Simulation summary

- Cs2PbSn2Te4 (space group C2/m): DFT-r2SCAN conduction-band effective mass 0.34 m_e
- GaAlPAs (space group P3m1), Ge replacing P (Ge_P), 1/9 substitution: DFT-HSE06 (remark: doubtful: it includes the strain energy of another functional's geometry) substitutional energy 2.47 eV
- V4WIr5 (space group P4/mmm), (110) slab, 5.8-Å-thick slab: HISS (remark: doubtful: it includes the strain energy of another functional's geometry) specific surface energy 3.63 J m-2
- Sr2LaInTe4 (space group P2/m), neutral Sr vacancy (V_Sr) (site 1 of 2), supercell of 32 atoms: r2SCAN+D3(BJ)-ATM (remark: doubtful: the moment doesn't fit the electron count, so bands are partly filled on this k-mesh) theoretical electronic gap between occupied and empty levels 0.000 eV
- tetragonal AgGaS2, Pd replacing Ag (Pd_Ag), with 25% palladium: DFT-HSE06 theoretical widest band gap in the vicinity of the Fermi level 1.535 eV, theoretical electronic gap between occupied and empty levels 1.535 eV, total magnetic moment per cell 1 μB, largest local magnetic moment (spin contribution) 0.669 μB; vs measured: undoped AgGaS2 (chalcopyrite, I-42d): band gap = 2.7 eV (298 K)
- LaYSc2Zn2In2 (space group P-4m2): DFT-HSE06 bulk modulus 62 GPa
- Sr2Ag4SbAs3 (space group P-4m2), neutral interstitial Sb (Sb_i), 30-atom supercell, elemental reference states: OFR2 (remark: doubtful: it includes the strain energy of another functional's geometry) formation energy 1.55 eV
- Al3InSe4 (space group Cm): r2SCAN+D3(BJ) (remark: doubtful) conduction-band effective mass 0.49 m_e
- CsSnSbBr6 (space group P312), (11-20) surface, 7.4 Å film: vdW-DF-cx theoretical minimum direct energy gap 2.802 eV
- SrPO3F (space group P21/c), neutral O vacancy (V_O) (site 2 of 3), 24-atom supercell, elemental reference states: DFT (LDA) (remark: doubtful: it includes the strain energy of another functional's geometry) formation energy 4.81 eV
- Bi3AsS3 (space group P21/m), (010) surface, 4.1 Å film: DFT-HSE06 theoretical minimum direct energy gap 1.495 eV
- Ba5Au2O8 (space group I4/mmm), Zn substituting for Au, 1 in 4: DFT-r2SCAN theoretical widest band gap in the vicinity of the Fermi level 1.308 eV, theoretical electronic gap between occupied and empty levels 0.360 eV
- Ti2TaGe (space group P4/mmm), (110) slab, 9.4-Å-thick slab: HSE12+SOC theoretical electronic band gap 0.00 eV
- Cu2NiO3 (space group Pmmn), (100) surface, 3.9 Å film: DFT-r2SCAN (remark: not the ground state) magnetic moment per atom 0.66 μ_B/atom
- Pb2Cd2SnSe5 (space group R-3m), (11-20) surface, 4.2 Å film: DFT (LDA) EA 3.67 eV
- ScIrBi (space group F-43m), neutral Ir vacancy, 24-atom cell: DFT-HSE06 density of states N(E) averaged over approximately E_F ± 0.4 eV 0.579 states/eV per atom